DFT results

K2Co2Sb2Cl [I4/mmm] by DFT (r2SCAN) -> calculated density 4.58 g/cc, formation energy ΔE<sub>cp</sub> relative to the most competing phases 164 meV atom⁻¹, cohesion energy 3.17 eV per atom, Fermi-level density of states 0.26 per eV per atom
KSbTe2 [C2/c] by r2SCANh -> calculated band gap 1.60 eV
LiTlHgTe<sub>2</sub> [I-4m2, tetragonal] by hybrid DFT (HSE06) -> calculated band gap 1.29 eV
Ca<sub>2</sub>MgFeSn<sub>2</sub> [P4/nmm, tetragonal], transition: Néel by PBE linear response -> Curie-Weiss temperature from linear response -383 K, magnon bandwidth from linear-response theory 237 meV, magnon velocity v<sub>m</sub> calculated by the linear-response method 77.3 km s⁻¹
CrF<sub>4</sub> [C2, monoclinic] by r2SCAN+U -> net magnetization 0.00 μB per atom
Al<sub>5</sub>CrO<sub>6</sub>(OH)<sub>6</sub> [Pm, monoclinic] by r2SCAN+U -> calculated density 3.71 g/cc, formation energy ΔE<sub>cp</sub> relative to the most competing phases 25 meV atom⁻¹
La<sub>2</sub>Cd<sub>7</sub>Sn<sub>2</sub>Bi<sub>9</sub> [Cm, monoclinic], NSP calculation by DFT (r2SCAN) -> mean atomic volume 34.2 Å³/atom
NaCdAuO<sub>2</sub> [I4mm, tetragonal] by r2SCAN+rVV10 -> net magnetization 0.00 μB per atom
K<sub>2</sub>La<sub>2</sub>MnO<sub>5</sub> [R3m, rhombohedral] by DFT (r2SCAN) -> mean atomic volume 17.5 Å³/atom
Ca<sub>3</sub>Lu<sub>2</sub>Hf<sub>3</sub>O<sub>12</sub> [P1, triclinic] by DFT (r2SCAN) -> net magnetization 0.00 μB per atom
Fe<sub>3</sub>Pd [Fm-3m, cubic] by DFT (r2SCAN) -> E<sub>form</sub> 0.01 eV per atom
CuBF4 [Cmcm] by hybrid DFT (HSE06) -> calculated minimum vertical gap between the valence and conduction bands 3.88 eV